Q: What does r2SCAN give for WTi5N3 [P3m1]?
A: The formation energy from the elements is -1.17 eV/atom.

Q: What does PBEsol give for Ag4KNb2S8Tl [Pm, monoclinic]?
A: The formation energy from the elements is -0.63 eV/atom.

Task: estimate the r2SCAN result for lanthanum nickel ruthenium germanide (LaNiRuGe2) [I-4m2, tetragonal].
Answer: formation energy from the elements -0.68 eV/atom

Q: What does PET-MAD-S 1.6 (machine-learned potential) give for Nb4B2SnGe [P-6m2]?
A: The formation energy from the elements is -0.56 eV/atom.

Q: What does PET-OMat-S (machine-learned potential) give for yttrium chromium nitride (Y2CrN3) [C2/m, monoclinic]?
A: The formation energy from the elements is -1.17 eV/atom.

Task: estimate the PBEsol result for Hg2OTe [I-42d, tetragonal].
Answer: formation energy from the elements -0.14 eV/atom

Task: estimate the r2SCAN result for Al3As3GaSb [R3m, rhombohedral].
Answer: formation energy from the elements -0.50 eV/atom

Q: What does LDA give for AsMg2N3 [Cmc2_1, orthorhombic]?
A: The formation energy from the elements is -0.75 eV/atom.

Q: What does r2SCAN+rVV10 give for cesium potassium telluride (CsKTe) [P4_2/mmc, tetragonal] (remark: doubtful: it includes the strain energy of another functional's geometry)?
A: The formation energy from the elements is -1.18 eV/atom.

Q: What does WC give for AgIn5 intermetallic [P4/mmm, tetragonal] (remark: doubtful: it includes the strain energy of another functional's geometry)?
A: The formation energy from the elements is 0.01 eV/atom.

Task: estimate the MS1 result for cadmium indium tin oxide (CdIn2SnO6) [R3, rhombohedral] (remark: doubtful: it includes the strain energy of another functional's geometry).
Answer: formation energy from the elements -1.56 eV/atom

Task: estimate the SevenNet-l3i5 (machine-learned potential) result for cesium silver lead fluoride (CsAgPbF6) [P312, trigonal].
Answer: formation energy from the elements -2.05 eV/atom

Task: estimate the PBEsol result for As6Ga7N [R3m, rhombohedral].
Answer: formation energy from the elements -0.21 eV/atom

Task: estimate the r2SCAN+D3(BJ)-ATM result for YInO3 (yttrium indium oxide) [P6_3cm, hexagonal] (remark: doubtful: it includes the strain energy of another functional's geometry).
Answer: formation energy from the elements -2.90 eV/atom

Q: What does PBEsol give for Mg4Cu4Sn3Sb [P-43m]?
A: The formation energy from the elements is -0.23 eV/atom.

Q: What does optB88-vdW give for cesium barium bromide (CsBaBr3) [R-3c, rhombohedral] (remark: doubtful: it includes the strain energy of another functional's geometry)?
A: The formation energy from the elements is -2.35 eV/atom.

Task: estimate the PET-OMat-S (machine-learned potential) result for ZnNi2Si2 [I4/mmm].
Answer: formation energy from the elements -0.15 eV/atom

Q: What does SCAN+rVV10 give for MgS2Te2Zn3 [Amm2, orthorhombic]?
A: The formation energy from the elements is -0.79 eV/atom.

Q: What does SCAN give for barium calcium silver sulfide (BaCaAg4S4) [C2/m, monoclinic] (remark: doubtful: it includes the strain energy of another functional's geometry)?
A: The formation energy from the elements is -1.01 eV/atom.

Task: estimate the LDA result for magnesium cadmium zinc telluride (Mg2CdZn2Te5) [I-4m2, tetragonal].
Answer: formation energy from the elements -0.55 eV/atom

Task: estimate the TPSS result for ordered Hf0.5Zr0.5Mo2 [F-43m, cubic].
Answer: formation energy from the elements -0.13 eV/atom

Q: What does r2SCAN+SOC give for silver indium gallium fluoride (Ag2InGaF6) [C2/m, monoclinic]?
A: The formation energy from the elements is -2.03 eV/atom.

Q: What does r2SCAN+rVV10 give for palladium platinum germanide (PdPt5Ge3) [Amm2, orthorhombic] (remark: doubtful: it includes the strain energy of another functional's geometry)?
A: The formation energy from the elements is -0.42 eV/atom.

Task: estimate the OFR2 result for Cu2Sb [Fm-3m].
Answer: formation energy from the elements 0.16 eV/atom
In the lab, Cu2Sb (P4/nmm) shows a formation enthalpy of -12.6 kJ/mol (298 K).

Task: estimate the PBEsol result for barium lanthanum fluoride (BaLaF5) [C2/c, monoclinic].
Answer: formation energy from the elements -4.04 eV/atom

Q: What does r2SCAN give for Hg3S3SeTe2Zn3 [Cm, monoclinic]?
A: The formation energy from the elements is -0.46 eV/atom.

Task: estimate the r2SCAN result for scandium copper sulfide (ScCu5S) [P4/mmm, tetragonal].
Answer: formation energy from the elements -0.03 eV/atom

Q: What does PBEsol give for BaSrSi8O18 [P312]?
A: The formation energy from the elements is -2.93 eV/atom.

Q: What does r2SCAN give for barium platinum selenide (BaPtSe6) [P-1, triclinic]?
A: The formation energy from the elements is -0.64 eV/atom.

Q: What does PET-MAD-S 1.6 (machine-learned potential) give for BeS3TeZn3 [R3m, rhombohedral]?
A: The formation energy from the elements is -0.88 eV/atom.

Q: What does MACE-MPA-0 (machine-learned potential) give for CeCuOS [P4/nmm, tetragonal]?
A: The formation energy from the elements is -2.03 eV/atom.

Task: estimate the r2SCAN result for cadmium magnesium sulfide (CdMg2S3) [Cc, monoclinic].
Answer: formation energy from the elements -1.39 eV/atom